formula	theory	conduction band offset Ec(In0.5625Al0.375Ga0.0625As0.9375Sb0.0625) − Ec(GaAs0.75Sb0.25) [eV]	valence band offset Ev(GaAs0.75Sb0.25) − Ev(In0.5625Al0.375Ga0.0625As0.9375Sb0.0625) [eV]	calculated band gap of GaAs0.75Sb0.25 [eV]	calculated band gap of In0.5625Al0.375Ga0.0625As0.9375Sb0.0625 [eV]
GaAs0.75Sb0.25/In0.5625Al0.375Ga0.0625As0.9375Sb0.0625 on InP(001)	HSE06 with spin–orbit coupling	0.0393	0.399	0.600	1.04